Computed values

Task: estimate the HSE06 result for threefold-coordinated oxygen vacancy adjacent to La in HfO2 at Δμ(O) = −4.4 eV.
Answer: thermodynamic trap depth for the first electron 2.00 eV, relaxation energy for the first trapped electron 1.06 eV and E_bind 1.04 eV